Crystal	Case	Method	Remark	log10(k_des/s⁻¹) of the gaseous product at 250 °C	Base-10 logarithm of the reactive sticking coefficient, 250 °C
methylated amorphous SiO2 (a model of SiOCH), with 2.8 Si-CH3 and 1.4 OH per nm², carrying the product of O-H* + MoF6 → O-MoF5* + HF	reaction MoF5* + H2 → MoHF4* + HF, 1.45 nm² cell, gas at 10 Pa	transition-state theory on r²SCAN+rVV10	not checked against measurements; one patch of a glass that a learned potential made; the slab may have a lower form	10.9	-17.8